| Formula | Symmetry | Case | Theory | Remark | Result |
|---|---|---|---|---|---|
| interstitial O in a stack of orthorhombic Hf0.5Zr0.5O2 between TiN(111) electrodes with 5.6 more O per nm² | - | 7.5 Å from the electrode's outer plane at interface 1, in the orthorhombic Hf0.5Zr0.5O2, 6.3×10¹³ per cm² | HSE06 | one site in one model; run without spin; only one void was searched; not checked against measurements | formation energy at the Fermi energy of the electrode, using the O₂ molecule as the chemical potential reference -4.18 eV |
| scandium trialuminide | - | close-packed B-type step (triangular microfacet) on the (111) surface, L12 structure, unreconstructed, one layer high, from the vicinal (221) surface with terraces 8.3 Å wide, lowest-energy edge termination in PBEsol at midway chemical potentials, whose least coordinated atom is Sc with 7 neighbours, with 0.33 more Sc atoms per period than the crystal and its terraces would have, for the Sc atom with 7 neighbours within 3.46 Å | PBEsol | - | outward displacement from the bulk position normal to the vicinal surface 0.00 Å; mean signed deviation of bond lengths from their bulk values -0.7 %; centre of the occupied d band (εd − EF) -1.25 eV |
| the reaction CH2CH(CH2)O* → CH2CHCH2* + O* on Mo(111) | - | - | rev-vdW-DF2 | not checked against measurements | reaction energy relative to isolated adsorbed species, without coadsorbate interactions -1.24 eV |
| clean Cu(100) single-crystal surface | - | ordered monolayer of the phosphonic acid C18H39O3P (R-PO(OH)2 → RPO3* + H2, R = octadecyl), grafting density 5.26 molecules/nm², 2 per simulation cell | optB88-vdW on rev-vdW-DF2 geometries | this kind of calculation missed its lab check; such changes were mostly too negative; noisy by about 0.05 eV | ΔWF upon coating 0.37 eV |
| Pt_2 cluster on hydroxylated α-Al₂O₃(0001) with 15.3 bridging OH groups per nm² | - | lowest-energy 3D or upright configuration | r²SCAN+rVV10 | - | shortest Pt-Pt bond length in the cluster 2.30 Å; distance to the nearest surface O atom 2.09 Å; Bader net charge on the supported cluster (positive = electron-deficient) -0.14 e; net Hirshfeld spin moment of the cluster 1.9 μB; adhesion energy from a single-point free-cluster reference at the supported geometry (positive if bound) 2.08 eV |
| O interstitial defect in a low-density amorphous InGaZnO₄ network (4.75 g cm⁻³) | - | at a site where it rests at charge 0 as a peroxide ion, with O bonded to Ga at 1.86 Å, and O bonded to Zn at 1.97 Å, In at 2.14 Å | HSE06 | a learned potential made the glass; not checked against measurements, and a related check on crystals missed; the RPA puts such levels lower in energy; one site in one model | trap depth Ec − Et (−2/0) 0.93 eV |
| gas-phase DEA channel HfCl(NH₂)₃ + e⁻ → HfCl(NH₂)₂ + NH₂⁻ | - | - | ωB97M-V//ωB97X-D3(BJ) | not checked against measurements | thermochemical onset at 0 K 3.98 eV |
| gallium- and lutetium-codoped wurtzite AlN, with 4.17% and 4.17% of cation sites occupied, respectively | - | zero pressure, one Al₄₄Ga₂Lu₂N₄₈ SQS | r²SCAN+rVV10 | - | static dielectric tensor component ε11 = ε22 at constant strain (3 ∥ c) 8.05; static relative permittivity εr along c at constant strain 9.51 |
| orthorhombic Sc₅Rh₂In₄ | Pbam | crystal structure from r2SCAN, cell edges c, a, b in order of increasing length | HSE06 + Boltzmann transport with a constant mean free path | not checked against measurements | [ρ(B) − ρ(0)]/ρ(0) (orbital, B ⊥ J, mean of three axes, Bλ = 100 T nm) 2.5 %; [ρ(B) − ρ(0)]/ρ(0) (orbital, B ⊥ J, mean of three axes, Bλ = 1000 T nm) 48 %; orbital Δρ/ρ (B ∥ I, three-axis average, Bℓ = 100 T nm) 1.1 %; orbital Δρ/ρ (B ∥ I, three-axis average, Bℓ = 1000 T nm) 17 % |
| a free-standing (110) film of 8 cation layers cut from tetragonal (P42/nmc) HfO2 | - | indexed on a 3.6 × 3.6 × 5.2 Å cell, with 2 × (O replaced by 2 F) on each face per 26 Å² cell | r²SCAN+rVV10 | not checked against measurements; it may have no barrier to the lower form; only metastable | mean M–(μ_2-F) bond distance on the face with the higher vacuum energy level 2.10 Å; mean atoms-in-molecules (AIM) charge per F atom bonded to 2 cations at the face whose vacuum level lies higher -0.73 e; mean M–(μ_3-O) bond distance on the face with the higher vacuum energy level 2.09 Å; mean atoms-in-molecules (AIM) charge per O atom bonded to 3 cations at the face whose vacuum level lies higher -1.31 e |
| lone W adatom on the Si-alloyed Ru(0001) surface, with Si in 25% of top-layer sites | - | - | transition-state theory on RPBE with PBEsol's prefactor | not checked against measurements; the added element's arrangement is assumed; the prefactor is assumed, and may be tenfold off | kex per path, adatom ↔ surface atom (T = 25 °C) 1100 s⁻¹; kex per path, adatom ↔ surface atom (T = 100 °C) 82000 s⁻¹; kex per path, adatom ↔ surface atom (T = 250 °C) 1.1e+07 s⁻¹; kex per path, adatom ↔ surface atom (T = 400 °C) 1.8e+08 s⁻¹ |
| GaN:Ge (P63mc, [Ge] = 1.2×10²¹ cm⁻³, 2.78% of N sites) | - | periodically repeated neutral dopants, lattice constants fixed at the undoped r2SCAN values, no SOC | LAK on r²SCAN geometries | not checked against measurements; the valence band edge is ill-defined | theoretical mean energy of the majority-spin Ge p level in the gap (above the valence band edge) 0.71 eV; theoretical bottom of the majority-spin Ge p level in the gap (above the valence band edge) 0.28 eV; theoretical top of the majority-spin Ge p level in the gap (above the valence band edge) 1.07 eV; majority-spin Ge p gap-state occupancy 100 %; share on Ge of the majority-spin Ge p level in the gap 30 % |
| amorphous SiO₂ surface bearing 4.1 OH groups per nm² | - | reaction C8H11O2Si* + H* → C6H6 + C2H6O2Si* at a full inhibitor layer of trimethoxy(phenyl)silane (bound by SiPh(OMe)3 + H* → SiC8H11O2* + CH4O; 2.1 per nm²), 1.45 nm² of surface per supercell | HSE06-D3(BJ)//r²SCAN+rVV10 | r2SCAN+rVV10 missed its lab check on layers' densities and losses; one patch of a glass that a learned potential made; the slab has a lower form | energy barrier 1.93 eV; reaction energy excluding product desorption -0.85 eV; E_rxn, separated final state -0.34 eV; gaseous product desorption energy 0.51 eV |
| freestanding ZrO₂ membrane with (110) faces and 4 cation layers, derived from the polar oIII polymorph (Pca2_1) | - | bulk polarization along c, pristine surfaces | PBEsol on r²SCAN+rVV10 geometries | not checked against measurements | specific surface energy (mean of both faces) 1.45 J m-2; total energy relative to the bulk m-phase (P21/c) 893.2 meV per cation; ΔE_bulk of the parent phase relative to the m-phase (P21/c) 52.3 meV per cation; magnitude of the vacuum-level step across the film 0.00 eV |
| gaseous IrCl3⁻ | - | doublet, anion of: iridium trichloride | B2GP-PLYP-D3(BJ)//ωB97X-D3(BJ) | a ground state's spin is unsure | change in electronic energy from doublet to quartet 0.18 eV |
| two-atom system of uncharged Se and I in free space | - | zero of energy at infinitely separated atoms, lowest electronic state obtained | scalar-relativistic ωB97M-V | not checked against measurements | potential energy of interaction with the atoms 1.3 Å apart 65.06 eV; potential energy of interaction with the atoms 1.4 Å apart 43.45 eV; potential energy of interaction with the atoms 1.5 Å apart 28.42 eV; potential energy of interaction with the atoms 1.6 Å apart 17.99 eV; potential energy of interaction with the atoms 1.8 Å apart 5.958 eV; potential energy of interaction with the atoms 2 Å apart 0.600 eV |
| uncovered (110) face of tungsten | - | N atom (in C8H23N4Zr; bonded to 2 C and Zr, and to 2 W of the surface) of reacted Zr(NMe2)4 (split into C8H23N4Zr (on W) and H (on W)), 0.88 nm⁻² coverage | RPBE ΔSCF on r²SCAN+rVV10 geometries | its lab check passed, but had no case like this; other products may be lower | N 1s binding energy (referenced to the Fermi level, calibrated to one measured line) 399.10 eV |
| a-Si₃N₄ with 4.3 NH₂/nm² and 4.3 NH/nm² | - | MoO2Cl2 adsorbed on a full inhibitor layer of acetylacetone (enol) (bound by Hacac + NH2* → C5H7O2* + NH3; 3.4 per nm²), less one molecule per cell,, supercell area 1.16 nm², p_gas = 10 Pa | transition-state theory on rev-vdW-DF2//r²SCAN+rVV10 | not checked against measurements; one patch of a glass that a learned potential made; the slab has a lower form; with estimated vibrations | log10(θ) at adsorption-desorption equilibrium for the intact molecule, 400 °C, reactions ignored -8.2 |
| gallium(III) nitride | - | N vacancy defect paired with a Si atom occupying a Ga lattice site, total magnetic moment 1 μB for q = +3 and 0 μB for q = +2, metastable configuration at q = +2 | HISS | one charge is never the lowest (negative U); the pair isn't bound at some charges; this method missed its lab check | trap level Et − Ev (+2/+3) 0.90 eV; trap depth Ec − Et (+2/+3) 3.15 eV |
| an extra F atom in amorphous Ti35Al15N50 | - | mean over cells, without zero-point energy | RPBE on rescaled r²SCAN geometries | not checked against measurements; the glass itself settled at a saddle, which makes this unsure; for H in metallic glasses such barriers are mostly above the measured ones; a learned potential made the glass | Ea for permeation from F₂(g) per atom -1.70 eV |
| clean Si(100)-p(2×2) surface with asymmetric dimers | - | surface Si atom (bonded to 3 Si, and to O of the adsorbate; 0.5 Å below the adsorbate-free surface's top heavy atom) beside intact adsorbed H2O, 0.85 nm⁻² coverage | HSE06 ΔSCF on r²SCAN+rVV10 geometries | - | Si 2p3/2 binding energy (referenced to the vacuum level of the adsorbate-free surface, calibrated to one measured line) 105.32 eV; Si 2p3/2 core-level shift with respect to the substrate line 1.02 eV |
| 4H-SiC | P63mc | B on C's site next to F on C's site, 4H polytype, charge 0, on the C site with 4 Si at 1.89 Å, atom: F with 2 Si at 1.78 to 1.79 Å, part of the defect | HSE06 ΔSCF on r²SCAN geometries | such values missed their lab check, which had only other elements | F 1s binding energy minus that of fluorine substituting for carbon in charge state +1 -0.35 eV |
| trigonal tungsten semicarbide | P3̄1m | vacancy-assisted Mo migration, W-site substitutional–vacancy pair, vacancy also on the W site | r2SCAN | - | Bader charge of Mo in the lowest-energy configuration 0.82 e; magnetic moment of the molybdenum atom in the minimum-energy configuration 0.0 μB; relaxation volume in the lowest-energy state -4.1 Å^3; minimum Mo-C distance in the ground state 2.10 Å |
| α-quartz GeO2 | P3121 | interstitial Cu | HSE06 | a lower state may be missing; a less sure level; this method missed its lab check on levels | zero-phonon transition energy for electron capture by the q = +2 defect 3.74 eV; Franck–Condon shift for electron capture at charge +2 1.50 eV; mean phonon energy of the q → q − 1 electron-capture transition with q = +2 53 meV; Huang–Rhys factor S (lower bound, electron capture, q = +2) 28.2; classical electron capture barrier ΔEb (initial charge +2) 0.83 eV; emission peak energy for radiative electron capture in charge state +2 2.24 eV |